Calculated properties

Task: estimate the DFT-LDA result for AuGaOTe (R3m) (at 2 GPa) (remark: doubtful).
Answer: Fermi-surface average of v_F 8.342 10⁵ m/s